a-InGaZnO<sub>4</sub> (cooling rate 3 K/ps), O atom (bonded to 1 In, 1 Ga and 1 Zn; 3.81 Å from the defect) at an O vacancy holding two H (charge +2; as one H on metal and a hydroxyl; the missing O was bonded to 2 In, 1 Ga and 1 Zn; nearest metals Ga at 1.9 Å, Zn at 2.1 Å, In at 2.3 Å, In at 2.5 Å and Zn at 3.3 Å) by r2SCAN meta-GGA (remark: not checked against measurements; a learned potential made the glass; without the cell's charged background, about 0.2 eV higher per unit of positive charge; with the core hole its sign may differ) => initial-state O 1s binding-energy shift (relative to its element's mean in the defect-free film) 0.21 eV, initial-state O 1s binding-energy shift (relative to the same atom without the defect) 0.10 eV